Simulation summary

At the B3LYP-D4/C-PCM with no outer waters level, [Cd(H2PO4)(H2O)5]+ (solvent: water) (octahedral, singlet, ligand bound by 1 phosphoryl O, protonated at phosphoryl O ×2; ligand, in any protonation state: phosphate) shows a bond length from Cd to the ligand's phosphoryl O of 2.276 Å, a shortest bond length from Cd to water of 2.335 Å and a longest bond length from Cd to water of 2.367 Å.